{"formula": "Rh2Ge(100) slab", "sg": "Pnma, no. 62", "case": "10.8 Å film", "xc": "r²SCAN", "DOS near E_F (about ±0.2 eV) [states/eV per atom]": 0.811}
{"formula": "SrPdIn4", "sg": "P21/m", "case": "(100) surface, 4.4 Å film", "xc": "HSE06", "DOS near E_F (about ±0.2 eV) [states/eV per atom]": 0.490}
{"formula": "Zr5In(010) slab", "sg": "Cmmm, no. 65", "case": "20.4 Å film", "xc": "PBEsol", "DOS near E_F (about ±0.2 eV) [states/eV per atom]": 1.311}
{"formula": "SrMg6La5", "case": "(001) film, about 8 Å thick ({110} on the underlying cubic axes), with Lu for the outermost La", "xc": "HISS", "remark": "doubtful", "DOS near E_F (about ±0.2 eV) [states/eV per atom]": 0.715}
{"formula": "CeNi2P2", "sg": "I4/mmm", "case": "(100) surface, 7.8 Å film", "xc": "PBEsol", "DOS near E_F (about ±0.2 eV) [states/eV per atom]": 1.589, "spin polarisation near the Fermi level [%]": 49.14, "maximum atom-resolved spin moment [μB]": 0.726}
{"formula": "Au2AgZn(110) slab", "sg": "P4/mmm, no. 123", "case": "10.4 Å film", "xc": "HSE06", "remark": "doubtful", "DOS near E_F (about ±0.2 eV) [states/eV per atom]": 0.188}
{"formula": "Mg6PtAg2", "sg": "P-3m1, no. 164", "xc": "HISS", "DOS near E_F (about ±0.2 eV) [states/eV per atom]": 0.236}
{"formula": "YPt3As(100) slab", "sg": "I4mm, no. 107", "case": "10.0 Å film", "xc": "r2SCAN+SOC", "DOS near E_F (about ±0.2 eV) [states/eV per atom]": 0.586}